Computed values

HfS2, sheet; HSE06; calculated widest gap in the density of states around E_F 2.185 eV; calculated E_LUMO − E_HOMO 2.185 eV
TiNi(010) (No. 62), 8.1 Å film; r2SCAN+rVV10; vacuum work function 4.50 eV
Bi2CuCs5 (No. 166); r²SCAN; atomic volume 46.9 Å³ per atom
BiAgF4(101) (No. 123), 13.0 Å film; GGA-PBEsol; VBM depth below vacuum 6.18 eV
stannite Cu2HgSnSe4 (I-42m), Hf substituting for Cu, 1 in 8; HSE06; calculated widest gap in the density of states around E_F 0.307 eV; calculated E_LUMO − E_HOMO 0.000 eV; vs expt.: undoped Cu2HgSnSe4 (stannite, I-42m): band gap = 0.17 eV (300 K, direct)
Al3MoTi2Sc2 (No. 22); r²SCAN (remark: doubtful: the average over energy may be far from the value at the Fermi level itself, and can even change the other way); density of states within about 0.4 eV of the Fermi energy 0.490 states/eV per atom
MoTa3C2 (No. 156), boron replacing carbon (next to 3 Mo and 3 Ta), 1 in 8; BEEF-vdW; density of states within about 0.4 eV of the Fermi energy 0.337 states/eV per atom
Ru4Ir4Ni (I4/mmm), (001) surface, 5.6 Å film; GGA-PBEsol; density of states within about 0.2 eV of the Fermi energy 1.293 states/eV per atom
TaCu3Se2Te2 (No. 35); r²SCAN; a-axis length 8.146 angstrom; unit-cell edge length b 8.353 angstrom; lattice parameter c 5.800 angstrom
LaFI2, barium replacing lanthanum in a sheet, 1 in 9; r²SCAN; vacuum work function 6.86 eV
ZnCdMg2Te4 (No. 160); GGA-PBEsol (remark: without LO-TO splitting); highest Γ-point phonon frequency 278 1/cm
Zn4Y3Sr (No. 123), neutral strontium antisite on the yttrium site (site 1 of 3), 32-atom cell; r²SCAN; density of states within about 0.4 eV of the Fermi energy 0.683 states/eV per atom
PtAl3 (Pnma), (100) surface, 6.8 Å film; HSE12s; calculated band gap E_g 0.00 eV
MoSTe (No. 156), phosphorus replacing sulfur (site 1 of 3), 1 in 12; HSE06+D3(BJ); substitution energy 1.38 eV
InTi3N(010) (No. 12), 4.1 Å film; r²SCAN; vacuum work function 3.69 eV
GaZr2Sb3 (No. 115), neutral zirconium antisite on the antimony site (9-fold site), 24-atom cell; r2SCAN+rVV10; density of states within about 0.4 eV of the Fermi energy 0.492 states/eV per atom
Zn3Mg2S4Se (No. 8), neutral vacant sulfur site (site 2 of 4), 30-atom cell, from the pure elements; HSE06; energy of formation 4.08 eV
NiCoZrHf (No. 38); GGA-PBEsol (remark: without LO-TO splitting); highest Γ-point phonon frequency 224 1/cm
Bi2FeF8(001) (No. 12), 8.8 Å film; HISS; electron affinity 1.50 eV
β1-Ni3Si, niobium replacing silicon, 1 in 8; MACE-MPA-0 (machine-learned potential); substitution energy 0.84 eV
Ag2ClF2 (Fddd); MS-PBEl (remark: doubtful: it includes the strain energy of another functional's geometry); ΔE_f -0.72 eV per atom
AlGaInAs3 (No. 5); SCAN+rVV10; calculated widest gap in the density of states around E_F 0.835 eV; calculated E_LUMO − E_HOMO 0.835 eV
Al3Cu2PtZr3 (No. 189); GGA-PBEsol; lowest ω_opt(Γ) (< 0 if imaginary) 119.8 1/cm
InPt5, thin film exposing the (010) face, about 12 Å thick, with Ag for the outermost Pt; mTASK; density of states within about 0.2 eV of the Fermi energy 0.474 states/eV per atom
EuAu2Ge2 (I4/mmm); r²SCAN; density of states within about 0.4 eV of the Fermi energy 1.305 states/eV per atom; DOS spin polarization near E_F 78.05 %; largest on-site spin moment 6.463 μ_B
Ga3Al2NP4, (010) film, about 8 Å thick (on the ordered crystal's own axes), with Sb for the outermost P; GGA-PBEsol; avg. NN distance r_NN 2.197 angstrom; thickness between the outermost atoms 7.277 angstrom; nearest-neighbour distance from a substitution site to the rest of the slab 2.552 angstrom
K2CsAsO4(100) (No. 121), 15.9 Å film; r²SCAN; electron affinity 1.67 eV
Sn2Rh4YCa(11-20) (No. 187), 8.9 Å film; r²SCAN; calculated band gap E_g 0.00 eV
Nb2VMo (Fm-3m), (110) surface, 6.7 Å film; GAM; vacuum work function 4.47 eV
Ga3Cu2Ca (No. 191), neutral vacant copper site, 36-atom cell; GGA-PBEsol; density of states within about 0.4 eV of the Fermi energy 0.287 states/eV per atom
Al5Ni4Ti (No. 123), zinc replacing nickel (site 2 of 2), 1 in 16; r²SCAN; substitution energy 1.43 eV
CoTi(100) (No. 62), 7.8 Å film; GGA-PBEsol; surface energy per unit area 2.54 J/m^2